Calculated properties

| Crystal | Symmetry | Functional | CBM effective mass [m₀] |
|---|---|---|---|
| ZnInPS | R3m | DFT-r2SCAN | 0.16 |
| La₂Te₂S | Ibam | r2SCAN+rVV10 | 0.44 |
| Cs2WI6 | Fm-3m | r2SCAN+U+rVV10 | 3.20 |
| Rb₂Ag₂MgBr₆ | C2/m | r2SCAN+rVV10 | 0.36 |
| Cs2UMo3O12 | P2/c | r2SCAN+U | 1.30 |
| Rb₂TcI₅Br | I4mm | r2SCAN+rVV10 | 1.40 |
| Am(CN₂)Cl | P2₁/m | DFT-r2SCAN | 9.00 |
| Ag₃(PF₆)Cl₂ | C2/m | DFT-r2SCAN | 0.54 |
| FrRb₂Ag₃As₂ | R3̄m | r2SCAN+rVV10 | 0.31 |
| AcScO₂Se | P4mm | DFT-r2SCAN | 0.76 |
| InV(BF₄)F₂ | P1 | r2SCAN+U+rVV10 | 1.00 |
| K8Pd3H8 | C2/m | DFT-r2SCAN | 0.56 |
| CsTlPuSe₃ | P2₁/m | r2SCAN+rVV10 | 24.00 |
| BaCaIn₂Cl₆ | R3 | r2SCAN+rVV10 | 1.00 |
| Cs2LiGeCl5 | Cmc21 | r2SCAN+rVV10 | 1.00 |
| BaPrSn2S6 | Pmc21 | DFT-r2SCAN | 0.32 |
| ZnIn₂S₄ | R3m | r2SCAN+rVV10 | 0.18 |
| Li₂Ag₄P₆O₁₈·2H₂O | P1̄ | DFT-r2SCAN | 0.60 |
| LaBi₃Ti₃O₁₂ | Pc | DFT-r2SCAN | 0.96 |
| HoYCr₂O₈ | F222 | r2SCAN+U | 4.10 |
| Cr3O8 | C2/m | r2SCAN+U+rVV10 | 6.30 |
| K₃ScV₂O₈ | P3̄m1 | DFT-r2SCAN | 1.60 |
| C₁₂H₁₄O₁₆Zn₃ | P1̄ | r2SCAN+rVV10 | 6.30 |
| KSrCoCl₅ | C2/c | r2SCAN+U+rVV10 | 16.00 |